First-principles data

the reaction Ru(CH2CHCHCH2)(PhEt)(g) + 9 H2(g) → Ru(s) + 7/2 C2H4(g) + 5 CH4(g) (PhEt: ethylbenzene) was studied in rev-vdW-DF2 (remark: this method missed its lab check, putting depositions too far uphill), where its reaction energy from total electronic energies equals -4.84 eV, its ΔG$_{rxn}$ (200 °C, each gas at 1 bar) equals -3.66 eV, its ΔG$_{rxn}$ (300 °C, each gas at 1 bar) equals -3.67 eV and its ΔG$_{rxn}$ (400 °C, each gas at 1 bar) equals -3.64 eV.
Within HSE06, a magnesium-on-silicon substitution in 3C-silicon carbide (net spin 2 μB at charge 0 and 1 μB at charge -1) (remark: from an extrapolated curve; such barriers missed their lab check, and real ones can be far lower) is found to have an E$_{b}$,n (classical, CC diagram, q = 0 before capture) of 0.56 eV and a classical barrier for hole capture at charge state -1 (configuration-coordinate diagram) of 0.25 eV.
an Si atom dissolved interstitially in amorphous Ru$_{50}$Zr$_{50}$ (relaxed from the largest voids, mean over sites) was studied in PBEsol on r2SCAN geometries (remark: the same calculation in r2SCAN missed its lab check; a learned potential made the glass; some hops don't start from their lowest state; single hops understate the barrier to diffusion), where its lowest barrier for a single hop equals 1.04 eV.
Within r2SCAN ΔSCF on r2SCAN+rVV10 geometries, an O atom (in C12H28HfO4; bonded to C and Hf, and to Si of the surface) of reacted Hf(OiPr)4 (split into C9H21HfO3 (on O) and C3H7O (on Si)) on amorphous SiO$_{2}$ with 4.1 OH groups/nm² (coverage 0.34 per nm²) (remark: its lab check passed, but had no case like this; one small patch, and a learned potential made the glass; the surface is metastable, as it has a lower form; other products may be lower) is found to have an O 1s binding energy (referenced to the vacuum level of the adsorbate-free surface, calibrated to one measured line) of 538.06 eV, a binding energy offset of the oxygen 1s photoemission peak from the substrate's own peak of -0.14 eV, an initial-state term of ΔE$_{B}$(O 1s) relative to the substrate line of 0.17 eV and a relaxation contribution to the O 1s chemical shift with respect to the substrate peak of -0.31 eV.
Al on Ga's site next to Ca on Ga's site in wurtzite GaN (P63mc) (charge 0, spin 1/2, about C1 symmetry, nucleus: Al with 4 N at 1.84 to 1.91 Å, part of the defect, 5.34 Å from the atom with the most spin) was studied in r2SCAN on HSE06 geometries (remark: the isotropic part lacks core polarization), where its ²⁷Al Fermi contact coupling A$_{iso}$ equals -0.98 MHz and its ²⁷Al dipolar hyperfine coupling b (A$_{∥}$ = a$_{iso}$ + 2b) equals 0.13 MHz.
substitutional F on the O site in amorphous Ga-Zn-O (Ga:Zn = 1:1) (mean over sites) was studied in HSE06 (remark: a learned potential made the glass; not checked against measurements), where its energy change on filling the oxygen vacancy from ½F$_{2}$ (charge 0 before and +1 after, Fermi level at the conduction band edge, negative if favourable) equals -3.83 eV and its energy change on filling the oxygen vacancy from ½F$_{2}$ (charge +2 before and +1 after, Fermi level at the conduction band edge, negative if favourable) equals -5.10 eV.
A pair made of a tin-on-gallium substitution and an arsenic vacancy in zinc-blende gallium arsenide (charge +1, spin 1/2, about Cs symmetry, nucleus: Ga with 3 As at 2.48 to 2.50 Å, with the most spin) was studied in r2SCAN on HSE06 geometries (remark: this charge is never the stable one), where its Voronoi atomic spin population ρ equals 0.371 electrons.
Within rev-vdW-DF2, AlH3(N(CH3)3) adsorbed on Al-terminated D023-ZrAl3(110) (remark: some starts fell apart, so it may be short-lived) is found to have a change in zero-point energy upon adsorption of 0.01 eV, a net adsorbate charge (Bader partitioning of the electron density) of -1.15 e, a work function shift on adsorption at 1 adsorbate per 1.47 nm² of -0.97 eV and an ω$_{max}$ of the adsorbate (harmonic) of 3051 cm⁻¹.
Os on In's site in bixbyite In2O3 (Ia-3) (charge +3, spin 1, on the In site with 6 O at a mean 2.19 Å, about C2 symmetry, nucleus: O with 1 Os at 1.87 Å and 3 In at 2.34 to 2.43 Å, 1.87 Å from the atom with the most spin, mean of 2 alike) was studied in PBEsol on HSE06 geometries, where its Fermi contact hyperfine coupling a$_{iso}$ of ¹⁷O equals -4.04 MHz, its axial component of the ¹⁷O hyperfine tensor, (A∥ − A$_{iso}$)/2 equals 5.48 MHz, its ¹⁷O C$_{Q}$ equals 3.44 MHz and its Voronoi atomic spin population ρ equals 0.146 electrons.
the reaction Rh(acac)(cod)* + O* → Rh(cod)* + CH3C(O)2CHC(CH3)O* on Rh(211) (acac: acetylacetonate, cod: 1,5-cyclooctadiene) was studied in harmonic transition-state theory on RPBE//rev-vdW-DF2 (remark: the path may rise further; a lower path, on which other bonds change too, may exist; the barrier may be far too high, as the path may not begin at the reactant's lowest pose; only an estimate, as no saddle converged), where its log10 of the forward reaction rate per site in s⁻¹ at unit coverages and 200 °C equals -3.7, its log10 of the forward reaction rate per site in s⁻¹ at unit coverages and 300 °C equals -1.0, its log10 of the forward reaction rate per site in s⁻¹ at unit coverages and 400 °C equals 0.9 and its log10 of the reverse reaction rate per site in s⁻¹ at unit coverages and 300 °C equals 2.7.
The band of the up-and-down vibration of H bonded to three Mo (mixed with the in-plane vibration of H bonded to three Mo; one mode per cell) at the reacting site before the step NMe2* + H* → HNMe2 (earlier: HNMe2 dissociates at a bond to H) on adsorbate-free Mo(110) (1.1 nm² cell) was studied in r2SCAN+rVV10 (remark: such values missed their lab check in r2SCAN+rVV10), where its harmonic normal-mode frequency equals 1213 cm⁻¹ and its harmonic frequency ω of the deuterated analog (D for H) equals 858 cm⁻¹.
Mg occupying Al sites at the (211) twin boundary of θ-CuAl$_{2}$ (one solute atom per 0.74 nm²) was studied in RPBE (remark: not checked against measurements), where its ΔW$_{sep}$ per solute atom (Rice-Wang), as-cleaved solute site, negative for embrittlement equals -0.05 eV.
Within DD-r2SCAN, interstitial H next to interstitial O in zinc-blende SiGe (F-43m) (an ordered alloy, net spin 0 μB at charge +1 and 1 μB at charge 0, in a metastable form at charge +1) (remark: one charge is never the lowest (negative U); such values missed their lab check) is found to have a lattice relaxation energy in charge state +1, starting from the relaxed structure of charge state 0 of 0.75 eV and a lattice relaxation energy in charge state 0, starting from the relaxed structure of charge state +1 of 0.21 eV.
A Cl atom (bonded to Si; Cl-Si 2.09 Å; one of 2 alike) of intact adsorbed Si2Cl6 on bare β-Si3N4(0001) (coverage 0.67 per nm²) was studied in PBEsol ΔSCF on r2SCAN+rVV10 geometries (remark: not checked against measurements; the surface is metastable, as it has a lower form; partly dissociated, with a bond stretched by over 18%; at best metastable, as a reacted form is lower), where its Cl 2p3/2 core-level shift (CLS) from the line of Cl bound to Si in gas-phase Si$_{2}$Cl$_{6}$ equals -1.68 eV.
Within r2SCAN+rVV10, the reaction O-SnMe3* + H2O → O-SnMe2(OH)* + CH4 (co-reactant's ligand exchange; following O-H* + SnMe4 → O-SnMe3* + CH4; the grafted Sn is bonded to one O of the surface) on hydroxylated rutile SnO$_{2}$(110) with 4.7 terminal OH and 4.7 μ-OH per nm² (1.29 nm² cell) (remark: not checked against measurements; other bonds change too; sensitive to the slab's thickness) is found to have an energy change on going from the separated reactants to the separated products of -1.05 eV, a ΔE$_{rxn}$ from the separated reactants to the adsorbed products, prior to desorption of -1.26 eV and a desorption energy of the volatile product of 0.21 eV.
A cobalt-on-lanthanum substitution in A-type lanthanum oxide (charge 0, spin 2, about Cs symmetry, nucleus: La with 7 O at 2.37 to 2.83 Å, 3.95 Å from the atom with the most spin, mean of 2 alike) was studied in HSE06, where its Voronoi atomic spin population ρ equals 0.004 electrons, its l = 1 component of the spin population in the atom's PAW sphere equals 0.001 electrons, its d-orbital spin population in the atom's PAW sphere equals 0.002 electrons and its N$_{f}$↑ − N$_{f}$↓ in the atom's PAW sphere equals 0.001 electrons.